Calculated properties

a-Si4O5N2, one Ar atom, single-cell bottleneck in a ring containing 8 silicon, 4 nitrogen and 4 oxygen atoms, center-to-nearest-atom distance 1.83 Å in the pristine glass, closest approach 2.45 Å between Ar and O; r2SCAN+rVV10 (remark: not checked against measurements; a learned potential made the glass); permeation energy barrier ΔE_perm (top of the easiest pathway through the glass, with the free gas as zero): 2.98 eV; percolation barrier for diffusion through the glass, measured from the deepest site: 3.01 eV; ΔZPE (permeation barrier): 0.03 eV
amorphous organosilicate dielectric (SiCOH) containing one -CH3 group per silicon atom (simulated as Si22C22O33H66), one HCl molecule, at the bottleneck of one simulation cell, centered 1.46 Å from the nearest atom of the unperturbed glass, shortest guest–host contact H···H 2.29 Å; rev-vdW-DF2 on r2SCAN+rVV10 geometries (remark: not checked against measurements; the glass is a bond-switching model; the top is approximate, as no saddle converged); permeation energy barrier ΔE_perm (top of the easiest pathway through the glass, with the free gas as zero): 0.11 eV; percolation barrier for diffusion through the glass, measured from the deepest site: 0.49 eV
SiO2 in a low-density amorphous state, one HCl molecule; rev-vdW-DF2 on r2SCAN+rVV10 geometries (remark: not checked against measurements; the glass is a bond-switching model; in some cells the top is approximate, as no saddle converged); median of E_TS − E_gas for permeation over 5 cells (TS: highest point of the easiest path through the glass, gas: free-gas reference state): 0.01 eV; median diffusion barrier over 5 cells (highest point on the lowest-barrier path through the glass, relative to the lowest-energy site): 0.38 eV
borophosphosilicate glass with a 3:2:14 molar ratio of boron to phosphorus to silicon (model composition Si28B6P4O75), one NO molecule, at one cell's bottleneck, in a ring of 7 Si, 1 B, 3 P and 11 O atoms, centred 2.27 Å from the nearest atom of the undisturbed glass, closest contact O to O 2.57 Å; r2SCAN on r2SCAN+rVV10 geometries (remark: not checked against measurements; the glass is a bond-switching model; the search can miss sites where the gas takes an electron or reacts); permeation energy barrier ΔE_perm (top of the easiest pathway through the glass, with the free gas as zero): 0.50 eV; percolation barrier for diffusion through the glass, measured from the deepest site: 0.64 eV